DFT results

RbScO₂ (space group P4/nmm, no. 129) (at 3 GPa) was studied in r2SCAN+D3(BJ), where its static relative permittivity equals 8. Zn₄SSe₂Te (space group I4̄2m, no. 121) (-1% uniaxial strain along [001]) was studied in GGA-PBEsol (remark: doubtful), where its static relative permittivity equals 11. Within GGA-PBEsol, Na₂LiP (space group P6₃/mmc, no. 194) (remark: doubtful) is found to have a static relative permittivity of 13. Ag₂PbGeCl₆ (space group R3, no. 146) was studied in GGA-PBEsol, where its static relative permittivity equals 25. Cd3ZnTe4 (space group R3m) was studied in GGA-PBEsol (remark: doubtful), where its static relative permittivity equals 12. Within GGA-PBEsol, Ba₂WO₅ (space group Pnma, no. 62) (+1.2% uniaxial strain along [100]) is found to have a static relative permittivity of 114. Rb₄Li₄Te₃Se (space group I4mm, no. 107) was studied in GGA-PBEsol, where its static relative permittivity equals 9. Within GGA-PBEsol, Rb₂AsCl₅ (space group I4mm, no. 107) is found to have a static relative permittivity of 8. LiAg2BiCl6 (space group R3) was studied in GGA-PBEsol, where its static relative permittivity equals 16. Cs₂Rb₂OIBr (space group I4mm, no. 107) was studied in r2SCAN+D3(BJ)-ATM, where its static relative permittivity equals 7. Within GGA-PBEsol, PoAl₂S₄ (space group I4/m, no. 87) is found to have a static relative permittivity of 12. Within r²SCAN, MgZn₂SeTe₂ (space group Imm2, no. 44) is found to have a static relative permittivity of 9.